First-principles data

Within r2SCAN, a neutral Si vacancy (4-fold site) in SrCuSi3 (space group I4mm) (25-atom cell) is found to have a near-Fermi-level density of states (DOS, window half-width ≈ 0.4 eV) of 0.262 states/eV per atom.
Bi substituting for S (site 7 of 7) in W3SnS7Se (space group P3m1) (1 in 21) was studied in HSE06, where its near-Fermi-level density of states (DOS, window half-width ≈ 0.4 eV) equals 0.144 states/eV per atom.
Zr4CoP (space group P4/mcc) was studied in r2SCAN, where its near-Fermi-level density of states (DOS, window half-width ≈ 0.4 eV) equals 0.914 states/eV per atom.
Within HSE06, Ag₃Cu (space group P4/nmm) is found to have a near-Fermi-level density of states (DOS, window half-width ≈ 0.4 eV) of 0.232 states/eV per atom.
A substitutional Cu impurity at the Fe site (Cu_Fe) in Heusler FeCo₂Ge (on 1 of 8 sublattice sites) was studied in LDA, where its near-Fermi-level density of states (DOS, window half-width ≈ 0.4 eV) equals 1.134 states/eV per atom, its spin polarization near E_F equals -60.40 %, its M_tot per cell equals 37.17 μB and its largest local magnetic moment (spin contribution) equals 2.718 μB.
Within AM05, CaPd₄Al₆ (space group P6̄m2) is found to have a near-Fermi-level density of states (DOS, window half-width ≈ 0.4 eV) of 0.351 states/eV per atom.
Within mTASK, a substitutional Lu impurity at the Sc site (Lu_Sc) in LaScTiIr₂ (space group I4̄m2) (on 1 of 5 sublattice sites) is found to have a near-Fermi-level density of states (DOS, window half-width ≈ 0.4 eV) of 0.790 states/eV per atom.
Re substituting for Mn in ZrMnIr (space group C2/m) (1 in 12) was studied in HSE06, where its near-Fermi-level density of states (DOS, window half-width ≈ 0.4 eV) equals 0.591 states/eV per atom, its spin polarization near E_F equals -1.36 %, its M_tot per cell equals 2.855 μB and its largest local magnetic moment (spin contribution) equals 3.698 μB.
Within HSE06, a neutral Ca interstitial in CaLa5Au6 (space group C2/m) (24-atom cell) is found to have a near-Fermi-level density of states (DOS, window half-width ≈ 0.4 eV) of 0.627 states/eV per atom.
Within PBEsol, La3Ag2NiSn3 (space group P-62m) is found to have a near-Fermi-level density of states (DOS, window half-width ≈ 0.4 eV) of 0.671 states/eV per atom.
A neutral C vacancy (site 6 of 8) in TaSiC2 (space group R3m) (48-atom cell) was studied in SOGGA, where its near-Fermi-level density of states (DOS, window half-width ≈ 0.4 eV) equals 0.280 states/eV per atom.
Within r2SCAN, a substitutional Sb impurity at the Ge site (Sb_Ge) in YTaGe (space group P4/nmm) (on 1 of 8 sublattice sites) is found to have a near-Fermi-level density of states (DOS, window half-width ≈ 0.4 eV) of 0.700 states/eV per atom.